{"compound": "Ga1 In1 N1 Sb1", "space_group": "R3m", "method": "optB88-vdW", "elastic constant C33 [GPa]": 110.3, "elastic constant C44 [GPa]": 18.24}
{"compound": "indium gallium aluminum oxide (In2GaAlO6)", "space_group": "P-6m2", "method": "DFT (PBEsol)", "elastic constant C33 [GPa]": 298.2, "elastic constant C44 [GPa]": 101.9, "Poisson's ratio (Hill average)": 0.310, "longitudinal speed of sound in a polycrystal [km/s]": 6.970, "transverse speed of sound in a polycrystal [km/s]": 3.655, "elastic Debye temperature [K]": 543.0}
{"compound": "niobium rhenium molybdenum sulfide (NbReMo2S8)", "space_group": "P-6m2", "method": "rVV10", "elastic constant C33 [GPa]": 62.91, "elastic constant C44 [GPa]": 12.34, "Poisson's ratio (Hill average)": 0.289}
{"compound": "rutile HfO2", "method": "DFT (PBEsol)", "elastic constant C33 [GPa]": 477.2, "elastic constant C44 [GPa]": 102.0, "Poisson's ratio (Hill average)": 0.304, "experiment": "HfO2 (phase not stated): Poisson's ratio 0.25 (bulk value)"}